First-principles data

compound & symmetry & case & theory & remark & result & experimental value \\
\hline
titanium disilicide & - & (001)-cut slab, thickness ≈ 8 Å & SCAN & - & density of electronic states g(E) within roughly 0.2 eV on either side of the Fermi level 0.694 states/eV per atom & - \\
Ni$_2$MnGa & I4/mmm & - & DFT-PBEsol & - & density of electronic states g(E) within roughly 0.2 eV on either side of the Fermi level 0.444 states/eV per atom; mean Fermi speed 4.523 10⁵ m/s; spin polarisation near the Fermi level 7.73 %; largest local magnetic moment (spin contribution) 3.139 μB & Ni2MnGa (phase not stated): ordered moment = 2.8 μB (for Mn, 100 K, polarised neutron diffraction) \\
B2 ScRu (110) surface & - & d$_{slab}$ = 6.7 Å & DFT-PBEsol & - & density of electronic states g(E) within roughly 0.2 eV on either side of the Fermi level 1.173 states/eV per atom & - \\
Ti$_2$Ag (110) surface & I4/mmm & d$_{slab}$ = 4.0 Å & LDA (VWN) & - & density of electronic states g(E) within roughly 0.2 eV on either side of the Fermi level 1.477 states/eV per atom & - \\
PTaC$_2$ (11$\bar{2}$0) surface & R3m & d$_{slab}$ = 9.1 Å & DFT-PBEsol & doubtful: the cells may differ in a second way, such as a distortion that only some of them made, so their differences needn't come from the stated change & density of electronic states g(E) within roughly 0.2 eV on either side of the Fermi level 0.433 states/eV per atom & - \\
ordered In$_{0.5}$Ga$_{0.5}$Te (11$\bar{2}$0) surface & R$\bar{3}$m & d$_{slab}$ = 8.5 Å & RPBE & - & density of electronic states g(E) within roughly 0.2 eV on either side of the Fermi level 0.368 states/eV per atom & - \\
Ca$_3$Au (100) surface & Pnma & d$_{slab}$ = 7.8 Å & DFT (r2SCAN) & - & density of electronic states g(E) within roughly 0.2 eV on either side of the Fermi level 0.687 states/eV per atom & - \\
copper(II) selenide (110) surface & F$\bar{4}$3m & d$_{slab}$ = 7.6 Å & DFT-PBEsol & - & density of electronic states g(E) within roughly 0.2 eV on either side of the Fermi level 0.847 states/eV per atom & - \\
chromium monoboride (001) surface & Cmcm & d$_{slab}$ = 7.2 Å & rev-vdW-DF2 & - & density of electronic states g(E) within roughly 0.2 eV on either side of the Fermi level 0.854 states/eV per atom; spin polarisation near the Fermi level 14.37 %; largest local magnetic moment (spin contribution) 1.242 μB & - \\
ordered Nb$_{0.5}$Ta$_{0.5}$C (110) surface & P4/mmm & d$_{slab}$ = 9.0 Å & DFT-PBEsol & - & density of electronic states g(E) within roughly 0.2 eV on either side of the Fermi level 0.418 states/eV per atom & - \\
1T-chromium ditelluride & - & - & r²SCAN+rVV10 & - & density of electronic states g(E) within roughly 0.2 eV on either side of the Fermi level 0.450 states/eV per atom; mean Fermi speed 6.023 10⁵ m/s; spin polarisation near the Fermi level 27.43 %; largest local magnetic moment (spin contribution) 3.015 μB & - \\
ordered NiGe$_{0.5}$Si$_{0.5}$ (100) surface & P2$_1$ & d$_{slab}$ = 4.5 Å & DFT (LDA) & - & density of electronic states g(E) within roughly 0.2 eV on either side of the Fermi level 0.413 states/eV per atom & - \\
PdAu & - & (11$\bar{2}$0)-cut slab, roughly 7 Å in thickness, corresponding to a {110} face of the cubic parent & DFT-PBE & doubtful & density of electronic states g(E) within roughly 0.2 eV on either side of the Fermi level 0.735 states/eV per atom & - \\
TaVC & P3m1 & - & DFT-PBEsol & - & density of electronic states g(E) within roughly 0.2 eV on either side of the Fermi level 0.388 states/eV per atom; G$_{Hill}$ 128.6 GPa; aggregate Young's modulus Y (VRH) 329.4 GPa; second-order elastic constant C$_{11}$ 473.2 GPa; second-order elastic constant C$_{12}$ 150.6 GPa; second-order elastic constant C$_{13}$ 131.3 GPa & - \\
Cu2Zn & C2/m & (100) surface, 11.8 Å film & DFT-PBE & - & density of electronic states g(E) within roughly 0.2 eV on either side of the Fermi level 0.311 states/eV per atom & - \\
MnP-type nickel monosilicide (100) surface & - & d$_{slab}$ = 10.2 Å & r²SCAN+rVV10 & - & density of electronic states g(E) within roughly 0.2 eV on either side of the Fermi level 0.373 states/eV per atom & - \\
hexagonal close-packed titanium & - & - & MS2 & - & density of electronic states g(E) within roughly 0.2 eV on either side of the Fermi level 0.876 states/eV per atom & - \\
NaZnSb & P4/nmm & - & r²SCAN+D3(BJ) & - & density of electronic states g(E) within roughly 0.2 eV on either side of the Fermi level 0.084 states/eV per atom & - \\
AuAgSn$_2$ (10$\bar{1}$0) surface & P$\bar{3}$m1 & d$_{slab}$ = 14.9 Å & DFT-PBE & - & density of electronic states g(E) within roughly 0.2 eV on either side of the Fermi level 0.411 states/eV per atom & - \\
InGa$_2$Sb$_2$Bi (11$\bar{2}$0) surface & P3m1 & d$_{slab}$ = 6.7 Å & DFT-PBEsol & doubtful & density of electronic states g(E) within roughly 0.2 eV on either side of the Fermi level 0.091 states/eV per atom & - \\
NiFe & P4/mmm & - & DFT (LDA) & - & density of electronic states g(E) within roughly 0.2 eV on either side of the Fermi level 1.274 states/eV per atom; spin polarisation near the Fermi level -42.92 %; largest local magnetic moment (spin contribution) 2.384 μB & Fe0.5Ni0.5 (alloy, Fm-3m): ordered moment = 2.6 μB (for Fe, neutron diffraction and magnetometry) \\
CoNi2Si6 & I4/mmm & - & DFT (r2SCAN) & - & density of electronic states g(E) within roughly 0.2 eV on either side of the Fermi level 0.144 states/eV per atom & - \\
Fe$_5$Ni & Cmmm & - & DFT (LDA) & - & density of electronic states g(E) within roughly 0.2 eV on either side of the Fermi level 1.264 states/eV per atom; spin polarisation near the Fermi level -26.14 %; largest local magnetic moment (spin contribution) 2.547 μB & - \\
Cu$_5$Zn & P$\bar{3}$m1 & - & DFT-PBEsol & - & density of electronic states g(E) within roughly 0.2 eV on either side of the Fermi level 0.298 states/eV per atom & - \\